{"compound": "Zn", "space_group": "P63/mmc, hexagonal", "system": "1/3[1-100](0001) slip", "method": "r²SCAN", "magnitude of the slip vector [Å]": 1.504}
{"compound": "a shorted capacitor of wurtzite AlN (0001) between IrO2-ended SrIrO3(001) electrodes", "system": "8 cation planes thick, cubic perovskite SrIrO3 strained to fit the film, single domain", "method": "LDA on r2SCAN+rVV10 geometries", "remark": "the same calculation in r2SCAN+rVV10 missed its lab check; an electrode reconstructed; an interface reacted; includes any change in the interface's bonding", "electron barrier with polarization pointing away from the electrode minus that with it pointing toward the electrode [eV]": 0.46}
{"compound": "dissociative electron ionisation of an isolated Mo(CO)(PF3) molecule into Mo(PF3)⁺, neutral CO and 2 outgoing electrons", "method": "ωB97M-V//ωB97X-D3(BJ)", "remark": "not checked against measurements; a ground state's spin is unsure", "0 K thermochemical limit for the reaction [eV]": 7.73}
{"compound": "individual S atom on a defect-free, free-standing trigonal prismatic (1H) WS2 monolayer", "system": "at the saddle point for passage through the sheet", "method": "HSE06-D3(BJ) on r2SCAN+rVV10 geometries", "remark": "bonds of the sheet break open; the guest pulls one of the sheet's atoms from its place; changing places with one of the sheet's atoms may be far easier; changing places with one of the sheet's atoms is probably far easier", "computed E_gap(Γ) for a sheet supercell of 81 atoms [eV]": 1.51}
{"compound": "cleavage of free GaH(PH3)⁺ into GaH and PH3 with the charge remaining on GaH", "method": "ωB97M-V//ωB97X-D3(BJ)", "remark": "not checked against measurements", "E_diss at 0 K [eV]": 1.27}
{"compound": "aqueous Si–O cleavage of Si(OH)2F-OH by the HF/H3O⁺ pair", "system": "microsolvated by 3 additional H2O, c(preassociated etchant) = 1 mol/L, associative path", "method": "r2SCAN-D4/SMD//B3LYP-D4", "remark": "this method missed its lab check; the change with temperature is unreliable", "log10(k_Eyring/s⁻¹) per bond at 80 °C with 1 mol/L pre-associated etchant": 4.8}
{"compound": "Zn substituting for Mo at the (112)[1-10] symmetric tilt grain boundary in C11b MoSi2", "system": "2.44 solute atoms per nm²", "method": "r²SCAN", "min. Zn-Si interatomic distance, d_min [Å]": 2.60, "Bader partial charge on the Zn solute [e]": 0.41, "normal expansion relative to the clean grain boundary [Å]": 0.14}
{"compound": "HF* on bixbyite Y2O3(111) fluorinated to 9.3 F per nm²", "system": "molecularly adsorbed at 0.52 per nm²", "method": "ωB97M-V//r2SCAN+rVV10", "remark": "not checked against measurements; one of several forms of this termination; at best metastable, as a reacted form is lower in r2SCAN+rVV10", "adsorption energy (negative if bound) [eV]": -0.82}
{"compound": "AlN (wurtzite), Ga content 16.7% and Gd content 16.7% of cation sites", "system": "fully relaxed Al32Ga8Gd8N48 supercell, one special quasi-random structure", "method": "GGA-PBEsol", "remark": "the same calculation in r2SCAN+rVV10 missed its lab check", "electronic dielectric constant in the basal plane": 5.52, "out-of-plane optical dielectric constant (parallel to c)": 5.62}
{"compound": "sinoite (Si2N2O)", "system": "pair made of interstitial hydrogen and interstitial hydrogen (H_i–H_i), lowest-energy structure taken separately for each charge", "method": "DD-r2SCAN", "remark": "the pair may not be bound; not checked against measurements", "V_rel (q = +2, EF = VBM) [Å3]": -5.5, "charge-state +2 relaxation volume, Fermi level pinned to the conduction band edge [Å3]": 14.7, "linear strain dependence of the formation energy under in-plane biaxial tension on (001), defect charge +2, Fermi level pinned at the valence band edge [meV/%]": 94, "dE^f/dε under [100] uniaxial tension, charge state +2, EF = EV [meV/%]": 40}
{"compound": "a free-standing (110) film of 2 cation layers cut from tetragonal (P42/nmc) Hf0.5Zr0.5O2", "system": "indexed on a 3.6 × 3.6 × 5.2 Å cell, Hf and Zr in alternate planes, with 2 × (O replaced by 2 F) on each face per 26 Å² cell", "method": "one-shot HSE06 on r2SCAN+rVV10 orbitals and geometries", "remark": "not checked against measurements", "bulk energy of the parent phase with respect to monoclinic P21/c bulk [meV per cation]": 125.9}
{"compound": "RuO4 on Al-terminated RuAl(100) with a preadsorbed C2H5 density of 4.7 × 10¹⁴ cm⁻²", "system": "A = 1.07 nm²", "method": "optB88-vdW//rev-vdW-DF2", "remark": "the same calculation in rev-vdW-DF2 missed its lab check on clean surfaces; the layer rearranges into a higher form than its reference, and a lower one may exist", "adsorption energy E_ads (negative = bound) [eV]": -6.49}
{"compound": "atomic chlorine adsorbed on the aluminum-terminated (110) surface of Al3Ta", "system": "chlorine in the energetically favored site, area density 1.4 nm⁻²", "method": "r2SCAN+rVV10 on rescaled rev-vdW-DF2 geometries", "remark": "the same calculation in rev-vdW-DF2 missed its lab check on pure metals", "adsorption energy (Cl taken from gaseous HCl minus ½ H2, negative if exothermic) [eV]": -1.62}
{"compound": "an isolated pair of neutral Rb and Bi atoms", "system": "lowest electronic state found, head-on collision, by centre-of-mass energy", "method": "scalar-relativistic r2SCAN", "remark": "not checked against measurements", "r_min(E = 300 eV) [Å]": 0.992, "r_min(E = 1000 eV) [Å]": 0.733, "r_min(E = 3000 eV) [Å]": 0.530}
{"compound": "amorphous multicomponent oxide with In, Ga and Zn cations in a mole ratio of 2:2:1", "system": "In atom (bonded to 6 O at 2.10 to 2.57 Å), quenched, defect-free, sample ID 8", "method": "r²SCAN", "remark": "such values missed their lab check, which had only other elements; a learned potential made the glass", "indium-115 quadrupolar coupling C_Q [MHz]": -173, "asymmetry parameter of the nuclear quadrupole interaction": 0.87}
{"compound": "low-density amorphous InGaZnO4 (mass density 5.24 g/cm³) containing an O_i defect", "system": "site where it relaxes to a peroxide ion in the 0 charge state, with one O coordinated to In at 2.14 and 2.15 Å and the other to Zn at 2.04 Å and In at 2.28 Å", "method": "HSE", "remark": "a learned potential made the glass; not checked against measurements, and a related check on crystals missed; a single hole may be bound too weakly; one site in one model", "(0/1−) charge transition level below the CBM [eV]": 0.71, "(0/1−) charge transition level above the VBM [eV]": 1.76}